First-principles data

Formula  Space group  Case  Functional  Result
(11-20)-oriented Ba3O26Si4Ta6 surface  P-62m  terminated by O over 2 Ta and, on the other side, terminated by 2 O over 2 O and Ta4O2  r²SCAN  mean surface energy 1.60 J/m²; mean tensile surface stress averaged over directions 0.4 N/m
Zr2Cu  I4/mmm  (001) surface, ending in Zr over Cu  r²SCAN  tensile surface stress averaged over directions 3.0 N/m
CuGa3As2Te2  P-4m2  Mg on Ga's site, site 2f at 0.5 0.5 0.27  HSE06  transition level above valence band (0/-1) 0.04 eV; transition level below conduction band (0/-1) 0.90 eV
Mg4P6N12S  I-43m  neutral S vacancy, S-rich  r²SCAN  unrelaxed formation energy 5.30 eV; change of net moment 0.0 μB
Mo4O16Rb4Th  C2/c  Y dopant on a Th site, in the growth that favours it most  r2SCAN with HSE06 band edges  formation energy with Fermi level in mid gap 0.52 eV
M-type terbium tantalate  -  Co dopant on a Ta site  r2SCAN with HSE06 band edges  zero phonon line (electron capture at charge -1) 3.26 eV; relaxation energy (electron capture at charge -1) 0.89 eV; mean phonon energy (electron capture at charge -1) 67 meV; lower bound on the Huang Rhys factor (electron capture at charge -1) 13.2; classical barrier to nonradiative capture (electron capture at charge -1) 1.58 eV; emission peak if radiative (electron capture at charge -1) 2.37 eV
(1 0 0)-oriented FSbSe2Sr surface  P4/nmm  terminated by FSbSe2Sr over FSbSe2Sr  r2SCAN+rVV10  tensile surface stress averaged over directions 0.6 N/m
high-barium disilicate  -  Cl dopant on an O site, site 8f at 0.23 0.01 0.91  r2SCAN with HSE06 band edges  transition level above valence band (+1/-1) 4.81 eV; transition level below conduction band (+1/-1) 1.76 eV